First-principles data

Co2Pt3PdNi2 (Pmm2) was studied in EAM (force field), where its volume equals 12.8 Å³/atom. anti-Ruddlesden-Popper Sr4P2O (I4/mmm) (+4.5% biaxial strain in the (001) plane, other dimensions held) was studied in DFT (PBE) (remark: doubtful), where its mean electron mass equals 0.33 m_e. Within PET-OMAD-S+D3(BJ) (machine-learned potential), ZnIn2Se4 (Aem2) is found to have a shear modulus (Hill average) of 21.38 GPa, a Young's modulus (Hill average) of 54.52 GPa, a highest zone-centre vibration of the computed cell of 229.2 cm⁻¹, an energy relative to the I-4 order of 8.525 meV/atom, a Poisson's ratio (Hill average) of 0.275 and a longitudinal speed of sound in a polycrystal of 3.455 km/s. Within PBE+D3(BJ), CdCl2 (No. 166) is found to have an energy of formation of -1.18 eV/atom. Experiment gives it a formation enthalpy of -391.5 kJ/mol, or -1.353 eV/atom (298 K). Within DFT (PBEsol), α-Zr (P63/mmc) (remark: without LO-TO splitting) is found to have a top optical phonon of 167 cm-1. t-ZrO2 (+1.2% axial strain in the [001] direction) was studied in DFT (PBEsol), where its lowest optical phonon at the zone centre (negative if imaginary) equals 106.8 cm⁻¹. AgCuCl2 (R-3m) (at 12 GPa) was studied in PBE+D3, where its calculated smallest direct gap equals 0.469 eV. ordered Hg0.375Zn0.625S (No. 6) was studied in DFT-LDA, where its lattice constant a equals 6.774 Å, its lattice constant b equals 3.856 Å, its lattice constant c equals 12.73 Å, its density equals 5.919 g/cm³, its mean distance to the nearest neighbour equals 2.335 Å and its β of the conventional cell equals 90.15 °. A 2D form of GaSe (uniaxial strain of +0.5% parallel to the shortest primitive vector) was studied in HSE06@PBE, where its calculated band gap equals 2.54 eV. Within HSEsol, Mg3SeTe2 (Imm2) is found to have a calculated smallest direct gap of 2.910 eV. Within PET-MAD-S 1.6+D3(BJ) (machine-learned potential), wurtzite CdS is found to have a lowest optical phonon at the zone centre (negative if imaginary) of 38.56 cm⁻¹. InGaAl4As6 (C222) (+1.2% biaxial strain in the (001) plane) was studied in r2SCAN meta-GGA, where its volume equals 24.0 Å³/atom. Within DFT-LDA, CuDyRb2Cl6 (No. 225) is found to have a largest spin moment on one atom of 4.722 μB. Within DFT (PBE), Mn6Sr2Si5 (No. 139) is found to have a largest spin moment on one atom of 2.320 μB. Within RPBE, Pb2SnZr3O9 (P-3m1) is found to have a calculated smallest direct gap of 2.317 eV. Al12MoCrTi2 (No. 123) (+0.75% axial strain in the [100] direction) was studied in DFT (PBEsol), where its volume equals 15.1 Å³/atom.